Computed values

step from cyclo[C(CH<sub>3</sub>)CCCHCH(O)]* and O* (initial state) to cyclo[C(CH<sub>2</sub>)CCCHCH(O)]* and OH* (final state) on the Ir(100) facet
functional: harmonic transition-state theory on rev-vdW-DF2
remark: this method missed its lab check on barriers
200 °C forward rate constant per site at unit coverages, log10(k/s⁻¹): 3.3
300 °C forward rate constant per site at unit coverages, log10(k/s⁻¹): 4.9
400 °C forward rate constant per site at unit coverages, log10(k/s⁻¹): 6.1
log10(k<sub>rev</sub>/s⁻¹) at 300 °C, per site at unit coverages: 4.4

HCHO* dissociation into CH<sub>2</sub>* + O* on the Mo(110) surface at an acac coverage of 2.3 nm⁻², 1.75 nm² cell, acac: acetylacetonate
functional: harmonic transition-state theory on RPBE//rev-vdW-DF2
remark: the layer has a lower arrangement that the search missed
log10(k<sub>1</sub>/s⁻¹), forward step, T = 200 °C: 7.7
log10(k<sub>1</sub>/s⁻¹), forward step, T = 300 °C: 8.7
log10(k<sub>1</sub>/s⁻¹), forward step, T = 400 °C: 9.4

reaction Al(EtCp)* → Al* + (EtCp)* on Al-terminated Ni2Al3(10-11)
functional: harmonic transition-state theory on RPBE//rev-vdW-DF2
remark: DFT didn't follow the whole path
log10(k<sub>1</sub>/s⁻¹), forward step, T = 200 °C: -0.5
log10(k<sub>1</sub>/s⁻¹), forward step, T = 300 °C: 1.6
log10(k<sub>1</sub>/s⁻¹), forward step, T = 400 °C: 3.0
log10(k<sub>rev</sub>/s⁻¹) at 300 °C, per site at unit coverages: 0.6
log10 of the reactive sticking probability at 300 °C: -5.3

the reaction Ru(CH3C(CH2)CH3)Cl3* → RuCl3* + CH3C(CH2)CH3* on Al/Ru-terminated RuAl(110)
functional: harmonic transition-state theory on RPBE//rev-vdW-DF2
remark: the barrier may be far too high, as the path may not begin at the reactant's lowest pose
log10(k<sub>1</sub>/s⁻¹), forward step, T = 200 °C: 10.7
log10(k<sub>1</sub>/s⁻¹), forward step, T = 300 °C: 11.2
log10(k<sub>1</sub>/s⁻¹), forward step, T = 400 °C: 11.6
log10(k<sub>rev</sub>/s⁻¹) at 300 °C, per site at unit coverages: 10.0

the reaction SiCl2F2* → SiCl2F* + F* on Ru/Si-terminated CsCl-type RuSi(110) precovered with 12.3 F per nm², 0.97 nm² cell
functional: harmonic transition-state theory on RPBE//rev-vdW-DF2
remark: the surface itself rearranges; the layer rearranges into a lower form than its reference; the layer has a lower arrangement that the search missed; counts from the reactant's rearranged layer; may include a further rebuilding of the surface; only an estimate, as no saddle converged; the reactant is unbound in this method, so this means little
log10(k<sub>1</sub>/s⁻¹), forward step, T = 200 °C: -26.2
log10(k<sub>1</sub>/s⁻¹), forward step, T = 300 °C: -19.7
log10(k<sub>1</sub>/s⁻¹), forward step, T = 400 °C: -15.2

Mo(PF<sub>3</sub>)<sub>6</sub>* → Mo(PF<sub>3</sub>)<sub>5</sub>* + PF<sub>3</sub>* on tetragonal MoSi<sub>2</sub>(112) (Si-terminated) with 3.6 I/nm² preadsorbed, supercell area of 1.65 nm²
functional: harmonic transition-state theory on optB88-vdW//rev-vdW-DF2
remark: the same calculation in rev-vdW-DF2 missed its lab check on clean surfaces' barriers; the surface itself rearranges; only an estimate, as no saddle converged; may be too fast, as any rise to the separated fragments isn't counted
log10(k<sub>1</sub>/s⁻¹), forward step, T = 200 °C: -19.2
log10(k<sub>1</sub>/s⁻¹), forward step, T = 300 °C: -14.1
log10(k<sub>1</sub>/s⁻¹), forward step, T = 400 °C: -10.4
log10 of the reactive sticking probability at 300 °C, assuming no blocking by the layer: -24.0

N<sub>2</sub>H<sub>4</sub>* → NH<sub>2</sub>NH* + H* on Ru(0001) precovered with 2.0 tmm nm⁻², 1.02 nm² cell, tmm: trimethylenemethane
functional: harmonic transition-state theory on optB88-vdW//rev-vdW-DF2
remark: the same calculation in rev-vdW-DF2 missed its lab check on clean surfaces' barriers
log10(k<sub>1</sub>/s⁻¹), forward step, T = 200 °C: 7.1
log10(k<sub>1</sub>/s⁻¹), forward step, T = 300 °C: 8.2
log10(k<sub>1</sub>/s⁻¹), forward step, T = 400 °C: 9.0
log10(k<sub>rev</sub>/s⁻¹) at 300 °C, per site at unit coverages: 0.1

the reaction ZrBr4* + AlH3* → AlH3Br* + ZrBr3* on Al-terminated D023-ZrAl3(110)
functional: harmonic transition-state theory on RPBE//rev-vdW-DF2
remark: the barrier may be too low, as DFT didn't follow the whole path; a much lower path may exist
200 °C forward rate constant per site at unit coverages, log10(k/s⁻¹): -2.8
300 °C forward rate constant per site at unit coverages, log10(k/s⁻¹): -0.1
400 °C forward rate constant per site at unit coverages, log10(k/s⁻¹): 1.8
log10(k<sub>rev</sub>/s⁻¹) at 300 °C, per site at unit coverages: 4.3

reaction Rh(acac)(cod)* → Rh(cyclo[CCH2CH2CHCHCH2CH2CH])(acac)* + H* on Rh(211) precovered with 11.2 H per nm², 1.78 nm² cell, acac: acetylacetonate, cod: 1,5-cyclooctadiene
functional: harmonic transition-state theory on rev-vdW-DF2
remark: this method missed its lab check on clean surfaces' barriers; may be too fast, as any rise to the separated fragments isn't counted
log10(k<sub>1</sub>/s⁻¹), forward step, T = 200 °C: 11.7
log10(k<sub>1</sub>/s⁻¹), forward step, T = 300 °C: 12.0
log10(k<sub>1</sub>/s⁻¹), forward step, T = 400 °C: 12.2
log10 of the reactive sticking probability at 300 °C, assuming no blocking by the layer: 0.0

cleavage of hydrogen from surface-bound CH<sub>3</sub>CH(CH<sub>3</sub>)NCH<sub>2</sub>, with CH<sub>3</sub>CH(CH<sub>3</sub>)NCH and H both staying adsorbed, on NiAl(100) terminated by aluminum
functional: harmonic transition-state theory on r2SCAN+rVV10//rev-vdW-DF2
remark: the same calculation in rev-vdW-DF2 missed its lab check on barriers
log10(k<sub>1</sub>/s⁻¹), forward step, T = 200 °C: 7.3
log10(k<sub>1</sub>/s⁻¹), forward step, T = 300 °C: 8.4
log10(k<sub>1</sub>/s⁻¹), forward step, T = 400 °C: 9.1
log10(k<sub>rev</sub>/s⁻¹) at 300 °C, per site at unit coverages: 4.4
log10 of the reactive sticking probability at 300 °C: 0.0

the reaction Sc(Me-amd)Cp2* → Sc(cyclo[CCHCHCHCH])(Me-amd)(Cp)* + H* on Al/Sc-terminated Al3Sc(111) precovered with 3.4 C2H5 per nm², 2.03 nm² cell, Me-amd: N,N'-dimethylacetamidinate
functional: harmonic transition-state theory on rev-vdW-DF2
remark: this method missed its lab check on clean surfaces' barriers; may be too fast, as any rise to the separated fragments isn't counted
log10(k<sub>1</sub>/s⁻¹), forward step, T = 200 °C: 1.0
log10(k<sub>1</sub>/s⁻¹), forward step, T = 300 °C: 3.3
log10(k<sub>1</sub>/s⁻¹), forward step, T = 400 °C: 4.9
log10 of the reactive sticking probability at 300 °C, assuming no blocking by the layer: -9.3

dissociation of adsorbed Hf(NH)F into adsorbed HfNF and H on the Hf/N-terminated HfN(100) surface
functional: harmonic transition-state theory on r2SCAN+rVV10//rev-vdW-DF2
remark: the same calculation in rev-vdW-DF2 missed its lab check on barriers; the barrier may be too low, as DFT didn't follow the whole path
log10(k<sub>1</sub>/s⁻¹), forward step, T = 200 °C: 1.2
log10(k<sub>1</sub>/s⁻¹), forward step, T = 300 °C: 3.2
log10(k<sub>1</sub>/s⁻¹), forward step, T = 400 °C: 4.7
log10(k<sub>rev</sub>/s⁻¹) at 300 °C, per site at unit coverages: 4.3

reaction Al(CH3CH(CH2)CH3)2* → Al(CH3CH(CH2)CH3)* + CH3CH(CH2)CH3* on Al/Cu-terminated η2-CuAl(001) (axes b < c < a)
functional: harmonic transition-state theory on RPBE//rev-vdW-DF2
log10(k<sub>1</sub>/s⁻¹), forward step, T = 200 °C: 11.1
log10(k<sub>1</sub>/s⁻¹), forward step, T = 300 °C: 11.4
log10(k<sub>1</sub>/s⁻¹), forward step, T = 400 °C: 11.7
log10(k<sub>rev</sub>/s⁻¹) at 300 °C, per site at unit coverages: 6.2

bond scission in Ta(CH<sub>3</sub>OH)(CH<sub>3</sub>O)<sub>3</sub>N* to give Ta(CH<sub>3</sub>O)<sub>3</sub>N* and CH<sub>3</sub>OH* on the N-terminated ε-TaN(10-11) slab
functional: harmonic transition-state theory on RPBE//rev-vdW-DF2
log10(k<sub>1</sub>/s⁻¹), forward step, T = 200 °C: 13.0
log10(k<sub>1</sub>/s⁻¹), forward step, T = 300 °C: 13.1
log10(k<sub>1</sub>/s⁻¹), forward step, T = 400 °C: 13.1
log10(k<sub>rev</sub>/s⁻¹) at 300 °C, per site at unit coverages: 3.7

reaction Co(EtCp)2* → Co(EtCp)* + (EtCp)* on Si-terminated CoSi2(111) precovered with 6.1 Co per nm², supercell area of 1.49 nm²
functional: harmonic transition-state theory on rev-vdW-DF2
remark: this method missed its lab check on clean surfaces' barriers; the path may rise further; only an estimate, as no saddle converged; may be too fast, as any rise to the separated fragments isn't counted
log10(k<sub>1</sub>/s⁻¹), forward step, T = 200 °C: -0.6
log10(k<sub>1</sub>/s⁻¹), forward step, T = 300 °C: 1.8
log10(k<sub>1</sub>/s⁻¹), forward step, T = 400 °C: 3.4
log10 of the reactive sticking probability at 300 °C: -0.2

CH<sub>3</sub>NH* → CH<sub>3</sub>N* + H* on Pt(111)
functional: harmonic transition-state theory on optB88-vdW//rev-vdW-DF2
remark: the same calculation in rev-vdW-DF2 missed its lab check on barriers
log10(k<sub>1</sub>/s⁻¹), forward step, T = 200 °C: 2.7
log10(k<sub>1</sub>/s⁻¹), forward step, T = 300 °C: 4.6
log10(k<sub>1</sub>/s⁻¹), forward step, T = 400 °C: 5.9
log10(k<sub>rev</sub>/s⁻¹) at 300 °C, per site at unit coverages: 1.2